First-principles data

According to r2SCAN+U, CaLaFeSbO6 in P1 has a crystallographic density D_x of 5.94 g/cm³ and an energy relative to competing phases of 21 meV/atom.

According to r2SCAN+U, NiV2O6 in P-1 has a crystallographic density D_x of 4.36 g/cm³ and an energy relative to competing phases of -1 meV/atom.

As measured, ScTe (P63/mmc) has a density of 5.65 g/cm³ (hexagonal, 298 K). At the r2SCAN level, NiAs-type ScTe shows a crystallographic density D_x of 5.58 g/cm³, an energy relative to competing phases of -12 meV/atom, a cohesive energy per atom of 4.49 eV per atom and a DOS(E_F) of 0.69 per eV per atom.

At the r2SCAN level, LiIr2Si in Fm-3m shows a crystallographic density D_x of 14.51 g/cm³, an energy relative to competing phases of -181 meV/atom, a cohesive energy per atom of 5.86 eV per atom and a DOS(E_F) of 0.20 per eV per atom.

At the r2SCAN level, LiWO3 in R3c shows a crystallographic density D_x of 7.63 g/cm³, an energy relative to competing phases of 40 meV/atom, a cohesive energy per atom of 5.88 eV per atom and a DOS(E_F) of 0.27 per eV per atom.

According to r2SCAN, MgScAlO4 in R3m has a crystallographic density D_x of 3.54 g/cm³, an energy relative to competing phases of 54 meV/atom and a cohesive energy per atom of 6.33 eV per atom.

At the rev-vdW-DF2 level, B4COCl6 in R3m shows a crystallographic density D_x of 1.85 g/cm³ and an energy relative to competing phases of 317 meV/atom.

At the r2SCAN+rVV10 level, Cs2SnI6 double perovskite shows a crystallographic density D_x of 4.86 g/cm³, an energy relative to competing phases of -34 meV/atom and a cohesive energy per atom of 2.61 eV per atom.

According to r2SCAN, PrRuGe in P4/nmm has a crystallographic density D_x of 8.09 g/cm³, an energy relative to competing phases of -33 meV/atom and a DOS(E_F) of 0.73 per eV per atom.

At the r2SCAN+rVV10 level, In2GeTe4 in I-4 shows a crystallographic density D_x of 5.33 g/cm³, an energy relative to competing phases of 111 meV/atom and a cohesive energy per atom of 2.98 eV per atom.

At the r2SCAN level, Ca2MgWO6 in P21/c shows a crystallographic density D_x of 5.52 g/cm³, an energy relative to competing phases of -22 meV/atom and a cohesive energy per atom of 6.10 eV per atom.

According to r2SCAN+U, Fe4Ti2O9 in P1 has a crystallographic density D_x of 4.90 g/cm³ and an energy relative to competing phases of 7 meV/atom.

According to r2SCAN+rVV10, Ba2Ca2Sb2O in I4/mmm has a crystallographic density D_x of 4.86 g/cm³, an energy relative to competing phases of -50 meV/atom and a cohesive energy per atom of 4.39 eV per atom.

According to r2SCAN+U, MnTi3V2(PO4)6 in R3 has a crystallographic density D_x of 3.26 g/cm³ and an energy relative to competing phases of 28 meV/atom.

At the r2SCAN level, MnAu3 in P63/mmc shows a crystallographic density D_x of 15.73 g/cm³, an energy relative to competing phases of 24 meV/atom, a cohesive energy per atom of 3.59 eV per atom and a DOS(E_F) of 0.36 per eV per atom.

At the r2SCAN level, Fe3Pd4Cu in P4/mmm shows a crystallographic density D_x of 10.01 g/cm³, an energy relative to competing phases of 18 meV/atom and a DOS(E_F) of 0.45 per eV per atom.

Experimentally, Zn2SnO4 (spinel, Fd-3m) has a density of 6.393 g/cm³ (X-ray density). At the r2SCAN level, inverse spinel Zn2SnO4 in Imma shows a crystallographic density D_x of 6.42 g/cm³, an energy relative to competing phases of 19 meV/atom and a cohesive energy per atom of 4.23 eV per atom.

According to r2SCAN, SiSe in Pnma has a crystallographic density D_x of 3.85 g/cm³, an energy relative to competing phases of 437 meV/atom and a cohesive energy per atom of 3.55 eV per atom.

According to r2SCAN, CrTiO4 in Cmmm has a crystallographic density D_x of 4.54 g/cm³, an energy relative to competing phases of 52 meV/atom, a cohesive energy per atom of 5.95 eV per atom and a DOS(E_F) of 0.12 per eV per atom.

According to r2SCAN, HfNb2C3 in P-3m1 has a crystallographic density D_x of 9.52 g/cm³, an energy relative to competing phases of -3 meV/atom, a cohesive energy per atom of 7.81 eV per atom and a DOS(E_F) of 0.26 per eV per atom.

According to PBEsol, Fe4Al3Si in P4/mmm has a crystallographic density D_x of 6.20 g/cm³, an energy relative to competing phases of 7 meV/atom and a DOS(E_F) of 0.91 per eV per atom.

According to r2SCAN, SrRuO4 in I41/a has a crystallographic density D_x of 4.80 g/cm³, an energy relative to competing phases of -2 meV/atom and a cohesive energy per atom of 5.05 eV per atom.

At the r2SCAN level, Mg2AsF in Pmmn shows a crystallographic density D_x of 3.57 g/cm³, an energy relative to competing phases of 143 meV/atom and a cohesive energy per atom of 3.58 eV per atom.

At the PBEsol level, LaMnSi in P4/nmm shows a crystallographic density D_x of 6.23 g/cm³, an energy relative to competing phases of 45 meV/atom and a DOS(E_F) of 0.76 per eV per atom.

According to r2SCAN, Ba2Sr(BO3)2 in C2/m has a crystallographic density D_x of 4.93 g/cm³, an energy relative to competing phases of -2 meV/atom and a cohesive energy per atom of 6.26 eV per atom.

As measured, GaN (F-43m) has a density of 6.095 g/cm³ (zincblende). As measured, GaN (P63mc) has a cohesive energy of 204.8 kcal/mol. At the r2SCAN+rVV10 level, zinc-blende GaN in F-43m shows a crystallographic density D_x of 6.15 g/cm³, an energy relative to competing phases of 7 meV/atom and a cohesive energy per atom of 4.62 eV per atom.

According to r2SCAN, YCo2Ga3 in P6/mmm has a crystallographic density D_x of 7.44 g/cm³, an energy relative to competing phases of 51 meV/atom, a cohesive energy per atom of 4.09 eV per atom and a DOS(E_F) of 0.44 per eV per atom.

According to r2SCAN, BaNiH3 in P63/mmc has a crystallographic density D_x of 5.26 g/cm³, an energy relative to competing phases of 46 meV/atom, a cohesive energy per atom of 3.16 eV per atom and a DOS(E_F) of 0.30 per eV per atom.

Measurements on CaAl12O19 (P63/mmc) find a density of 3.79 g/cm³. According to r2SCAN, magnetoplumbite-type CaAl12O19 has a crystallographic density D_x of 3.79 g/cm³, an energy relative to competing phases of 3 meV/atom and a cohesive energy per atom of 6.41 eV per atom.

At the r2SCAN+rVV10 level, RbSnCl3 in R3c shows a crystallographic density D_x of 3.25 g/cm³, an energy relative to competing phases of 24 meV/atom and a cohesive energy per atom of 3.31 eV per atom.

According to r2SCAN, cubic antiperovskite Ca3SbN has a crystallographic density D_x of 3.73 g/cm³, an energy relative to competing phases of -130 meV/atom and a cohesive energy per atom of 4.02 eV per atom.

At the LAK level, Cs2Zn3SiP4 in C222 shows a crystallographic density D_x of 4.12 g/cm³ and an energy relative to competing phases of 5 meV/atom.